Computed values

Calculations on an oxygen-on-phosphorus substitution adjacent to a nitrogen-on-phosphorus substitution in zincblende InP [F-43m, no. 216] (charge +1, Cs symmetry, local vibrational mode: the 2nd highest of 6) with r2SCAN (remark: the structure may be metastable in r2SCAN) yield an isotopic shift in harmonic frequency on replacing the defect's ¹⁴N with ¹⁵N of -13.4 1/cm.
Calculations on CCHCHCCCHCHC adsorbed on Ir(100) with optB88-vdW//rev-vdW-DF2 (remark: the same calculation in rev-vdW-DF2 missed its lab check) yield a formation energy referenced to gas-phase CH4 and H2 of 7.37 eV.
With r2SCAN, we obtain for an O atom (bonded to 1 In and 3 Ga; 3.86 Å from the defect) at an O vacancy holding two H (charge +2; as one H on metal and a hydroxyl; the missing O was bonded to 3 Ga; nearest metals Ga at 1.8 Å, Ga at 2.1 Å, Ga at 2.1 Å, Ga at 3.1 Å and Ga at 3.6 Å) in amorphous In-Ga mixed oxide with a molar In-to-Ga ratio of 1:5 (remark: such values missed their lab check; a learned potential made the glass) an electric quadrupole coupling constant C_Q of the O-17 nucleus of 1.74 MHz and a ηQ of 0.56.
Calculations on an added O atom (bonded to 3 Zr at 2.08 to 2.10 Å; 4.3 Å into the monoclinic ZrO2(010) from the electrode's outer plane) at interstitial O (4.3 Å into the monoclinic ZrO2(010) from the electrode's outer plane) in a stack of monoclinic ZrO2(010) slab contacted on both sides by TiN(001), with a surplus of 5.5 O atoms nm⁻² with r2SCAN ΔSCF (remark: atoms' shifts narrowly missed their lab check; one small model of the interface; includes a wider rearrangement of the stack; the shift's zero is unsure by a few tenths of an eV) yield an O 1s core-level shift relative to the mean binding energy 3 to 5.5 Å from the metal in defect-free monoclinic ZrO2(010) of -0.05 eV.
With HSE06, we obtain for a nitrogen vacancy defect adjacent to a boron-on-aluminum substitution in wurtzite AlN [P63mc, no. 186] (charge 0, spin 1/2, about Cs symmetry, nucleus: Al with 3 N at 1.89 to 1.90 Å, 3.36 Å from the atom with the most spin) (remark: the isotropic part lacks core polarization) a smallest-magnitude principal component of A(²⁷Al) of 30.1 MHz, an intermediate-magnitude principal value of the ²⁷Al hyperfine tensor of 30.7 MHz and a ²⁷Al principal hyperfine constant Aii (largest in magnitude) of 44.1 MHz.
Calculations on a cobalt-on-lanthanum substitution in A-La2O3 (charge -2, spin 1, about C1 symmetry, nucleus: Co with 3 O at 1.91 to 2.29 Å and 2 La at 3.08 to 3.10 Å, part of the defect and with the most spin) with DD-PBE0 on HSE06 geometries (remark: transition-metal guests' couplings missed their lab check; the orbital term is left out, and may be large) yield an A_iso(⁵⁹Co) of -138 MHz and a ⁵⁹Co dipolar hyperfine term A_dip (A∥ = A_iso + 2A_dip) of -33.7 MHz.
With HSE06 on r2SCAN geometries, we obtain for an O atom (bonded to 1 In, 1 Ga and 1 Zn; 2.85 Å from the defect) at an O vacancy holding two H (charge +2; as one H on metal and a hydroxyl; the missing O was bonded to 2 In, 1 Ga and 1 Zn; nearest metals Zn at 2.0 Å, In at 2.2 Å, In at 2.3 Å, Ga at 2.5 Å and In at 3.4 Å) in amorphous multicomponent oxide with In, Ga and Zn cations in a mole ratio of 1:2:1 (remark: such values missed their lab check; a learned potential made the glass) an electric quadrupole coupling constant C_Q of the O-17 nucleus of 5.67 MHz.
With harmonic transition-state theory on rev-vdW-DF2, we obtain for the IrF6* → IrF5* + F* elementary reaction on Si-terminated IrSi ((011) facet, axes b < a < c) with an Si precoverage of 7.6 per nm² (1.57 nm² cell) (remark: this method missed its lab check on clean surfaces' barriers; the surface itself rearranges; may be too fast, as any rise to the separated fragments isn't counted; further bonds break past the saddle) a log₁₀ of the surface reaction probability per collision from the gas phase at 300 °C of 0.0.
Calculations on a regular C-C bond with added N near the interface of SiO2 on the polar faces of 4H-SiC (model 4) (1.1 Å into the 4H-SiC from interface 1, the Si face, (0001), of 4H-SiC against SiO2) with HSE06 (remark: one site in one model; the passivant doesn't stay bonded at the defect; the defect moves or rebonds away from this site; includes a wider rearrangement of the stack; not checked against measurements) yield a nitrogen binding energy (positive when bound, relative to the free atom) for a charge-conserving reaction at q = 0 of 3.56 eV and an E_bind(N) (isolated-atom reference, exothermic positive, EF at midgap of 4H-SiC) of 3.56 eV.
Calculations on a surface O atom (bonded to 2 Hf, and to Mg of the adsorbate; level with the adsorbate-free surface's top heavy atom) beside intact adsorbed MgCp2 on clean (-111)-oriented monoclinic HfO2 surface (coverage 0.76 per nm²) with HSE06 ΔSCF on r2SCAN+rVV10 geometries (remark: its lab check passed, but had no case like this; partly dissociated, with a bond stretched by over 18%) yield an O 1s BE (vs. E_vac of the adsorbate-free surface, one-point calibration to experiment) of 534.89 eV and an O 1s relative binding energy (substrate line set to zero) of -0.59 eV.
Calculations on Cl_i migration in Mo2C [Pbcn, no. 60] with r2SCAN (remark: not checked against measurements; the lowest interstitial has a host atom off its site, which may take a high barrier to reach; in the undisturbed crystal it would dissolve less, bind to vacancies more strongly and perhaps move faster; the small cell strains the saddle, raising its energy; reaching this path from the most stable site may cost more) yield an activation energy for migration along [001] neglecting zero-point energy of 0.64 eV and a [001] migration barrier ΔE_mig including zero-point vibrational energy (ZPVE) of 0.62 eV.
With DD-PBE0 on HSE06 geometries, we obtain for an oxygen vacancy defect adjacent to a calcium-on-gallium substitution in beta-Ga2O3 [C2/m, no. 12] (charge +2, spin 1/2, on the Ga site with 4 O at a mean 1.84 Å and the O site with 3 Ga at a mean 1.91 Å, about C1 symmetry, nucleus: Ga with 4 O at 1.81 to 1.90 Å, 1.9 Å from the atom with the most spin) (remark: the isotropic part lacks core polarization) an isotropic hf interaction constant a of ⁶⁹Ga of -72.6 MHz and a Ga-69 dipolar hyperfine constant A_dip (A∥ = A_iso + 2A_dip) of -1.24 MHz.